{"compound": "monoclinic HfO2", "space_group": "P21/c", "system": "Lu on Hf's site next to Lu on Hf's site, charge -1, spin 1/2, about C1 symmetry, nucleus: O with 3 Hf at 2.05 to 2.15 Å, 2.68 Å from the atom with the most spin", "method": "PBEsol on HSE06 geometries", "remark": "this charge is never the stable one", "¹⁷O isotropic hyperfine coupling constant [MHz]": -8.01, "¹⁷O anisotropic HFCC A_aniso (A∥ = A_iso + 2A_aniso) [MHz]": -15.9, "electric quadrupole interaction constant eQV_zz/h of O-17 [MHz]": -1.57, "spin density integrated over the atom's Voronoi cell [electrons]": 0.102}